With PBEsol, we obtain for ordered PbZr₀.₅Ti₀.₅O₃ (#38) ((001) plane strained biaxially by +4.5%, remaining dimensions unchanged) a strain energy per atom of 50.39 meV atom⁻¹ and a mean in-plane stress σ∥ (positive = tensile) of 12.23 GPa.